formula, space group, system, method, remark, result, expt.
In2BiSbS2, Cm, -, rVV10, -, volume per atom 30 Å³ per atom, -
SrB2PtO6, R-3, "+3% biaxial strain in the (11-20) plane, other dimensions held", GGA-PBEsol, -, lowest zone-centre optic mode frequency (negative when imaginary) 98.41 cm⁻¹; mean high-frequency relative permittivity 4.556; direction-averaged n(0) 2.134, -
Ba2H3Cl, P-3m1, -, r²SCAN, -, volume per atom 21 Å³ per atom, -
BeAg2GeTe3Se, P1, +3% biaxial strain in the (001) plane, r²SCAN, -, calculated lowest direct bandgap 0.750 eV, -
ordered CuIn0.5Al0.5Te2, I-4, -, PET-OMat-S+D3(BJ) (machine-learned potential), -, lowest zone-centre optic mode frequency (negative when imaginary) 44.72 cm⁻¹; direction-averaged lattice contribution to the thermal conductivity at 300 K 6.276 W/(m K); κph(300 K) perpendicular to the c axis 6.557 W/(m K); lattice thermal conductivity κL along c at 300 K 5.713 W/(m K); isotropic average of the lattice thermal conductivity tensor at 300 K in the absence of isotopic disorder 6.367 W/(m K), -
AuIn3As2Te2, P-4m2, -, PET-OMat-S (machine-learned potential), -, formation enthalpy -0.2 eV per atom, -
Ga3In2N4Sb, Cm, -, HSE03, -, calculated band gap 0.0 eV, -
Hf2IrAg, P4/mmm, -, r²SCAN, -, "ρ 14.93 g/cm^3; mean NN distance 2.878 Å; lattice parameter along the a axis 4.826 Å; c 3.138 Å; ⟨dNN⟩ (Hf site, 8-fold coordination) 2.878 Å", -
NaAuF6, R-3m, at 1.5 GPa, r²SCAN, doubtful: two programs disagree under PBEsol; without LO-TO splitting, maximum zone-center phonon frequency (no LO-TO splitting) 629 cm⁻¹, -
Co2PbGe2, P-3m1, -, SCAN+rVV10, -, formation enthalpy 0.2 eV per atom, -
CaZn3SeTe3, R3m, at 4 GPa, r²SCAN, -, lattice parameter along the a axis 4.266 Å; c 42.73 Å; ρ 5.164 g/cm^3; mean NN distance 2.561 Å; minimum first-shell distance around Te 2.584 Å; longest Te–neighbour distance in the first coordination sphere 2.613 Å, -
CaCdC2N4, R-3m, 2 + 2 superlattice, r²SCAN, -, ρ 3.470 g/cm^3; mean NN distance 1.527 Å; lattice parameter along the a axis 3.622 Å; c 58.78 Å; average distance from Cd to its 6 nearest neighbors 2.399 Å; average distance from Ca to its 6 nearest neighbors 2.443 Å, -
SO2, P1, at 1 GPa, N12-SX, -, calculated lowest direct bandgap 4.742 eV, -
CoCuIn2, Imm2, -, MACE-MPA-0 (machine-learned potential), -, volume per atom 18 Å³ per atom, -
CaAg5Si, P4/mmm, -, SevenNet-l3i5 (machine-learned potential), without LO-TO splitting, maximum zone-center phonon frequency (no LO-TO splitting) 240 cm⁻¹, -
NbZn2Ga, P4/mmm, -0.75% uniaxial strain along [100], r²SCAN, -, lowest zone-centre optic mode frequency (negative when imaginary) 149.1 cm⁻¹, -
Cs2BaCaZnSe4, Cm, -, HSE, -, calculated lowest direct bandgap 2.586 eV, -
NbRh3Ga2, P4/mmm, -, SevenNet-0 (machine-learned potential), -, lowest zone-centre optic mode frequency (negative when imaginary) 68.71 cm⁻¹, -
C54-TiSi2, -, +0.8% biaxial strain in the (100) plane, r²SCAN, -, resistivity ρ at 300 K 12 micro-ohm cm, "TiSi2 (Fddd): resistivity 16.9 μΩ cm (bulk material, depends strongly on preparation)"
BaAg2O2, I4_1/amd, -, r²SCAN, -, formation enthalpy -1.3 eV per atom, -
CsRb2NbSe3Te, Cm, -, GGA-PBEsol, -, G_VRH 6.09 GPa; Hill-averaged Young's modulus 15.83 GPa; maximum zone-centre vibrational frequency of the computational cell 317.6 cm⁻¹; Voigt-Reuss-Hill Poisson ratio ν_VRH 0.298; vL (polycrystal) 2.260 km/s; polycrystalline transverse sound velocity 1.211 km/s, -
LaCN2Br, P2_1/m, -, LDA, -, volume per atom 16 Å³ per atom, -
ordered PtSi0.25Ge0.75, R3m, on the lattice of Sn4SiGe3, GGA-PBEsol, "doubtful: a control may not isolate what it is meant to, or may not be quite as described", lowest zone-centre optic mode frequency (negative when imaginary) 25.03 cm⁻¹, -
PtPdNi2Si2, P4mm, "+1.6% uniaxial strain along [001], other dimensions held", r²SCAN, -, resistivity ρ at 300 K 13 micro-ohm cm, -